PBE run on TiMnSi in Pnma finished: lattice constant a = 6.384 Å, lattice constant b = 3.408 Å, lattice constant c = 7.485 Å
r2SCAN run on CN₅V₇W in Amm2 finished: calculated band gap = 0.00 eV
HSE06 run on K₂NiO₂ in I4/mmm finished: calculated band gap = 3.61 eV
PBEsol run on Al₄MgO₈Zn in F-43m finished: lattice constant a = 8.102 Å, density = 4.067 g/cm³, mean distance to the nearest neighbour = 1.923 Å, shortest distance from O to its first shell of neighbours = 1.915 Å, longest distance from O to its first shell of neighbours = 1.951 Å
r2SCAN+D3(BJ)+SOC run on WMoS4 in P-3m1, +1% biaxial strain in the (0001) plane, other dimensions held finished: energy relative to the unstrained cell = 3.356 meV/atom, mean in-plane stress, positive in tension = 2.938 GPa
PBEsol run on BiIn₂Sb in R3m, (0001) in-plane biaxial strain of -0.8% finished: strain normal to the (0001) plane = 0.540 %
r2SCAN run on hcp Ti (remark: without LO-TO splitting) finished: highest zone-center phonon frequency = 173 cm⁻¹
HSE06 run on V2STe2 in P-6m2, spins ferromagnetic finished: net magnetic moment = 0.21 μB per atom
rev-vdW-DF2 run on GeS₄Sb₂ in R3m, uniaxial [11-20] strain of +4.5%, laterally clamped finished: energy relative to the unstrained cell = 12.09 meV/atom, uniaxial stress, positive in tension = 3.692 GPa
PET-MAD-S 1.6 (machine-learned potential) run on Al6P2As3Sb in Cm, +0.8% uniaxial strain along [001] finished: lowest optical phonon at the zone centre (negative if imaginary) = 79.68 cm⁻¹
PET-OMat-S (machine-learned potential) run on cuprite (Cu₂O), +2% uniaxial strain parallel to [111] (remark: without LO-TO splitting) finished: highest zone-center phonon frequency = 640 cm⁻¹ [measured: unstrained Cu2O (Pn-3m): highest zone-centre phonon 79 meV (Γ4- (Γ15-) mode)]
PBEsol run on Al₂NP in R3m finished: elastic constant C44 = 48.49 GPa, Poisson's ratio (Hill average) = 0.294, Vickers hardness (empirical estimate) = 8.133 GPa, longitudinal speed of sound in a polycrystal = 8.199 km/s, transverse speed of sound in a polycrystal = 4.428 km/s, elastic Debye temperature = 597.3 K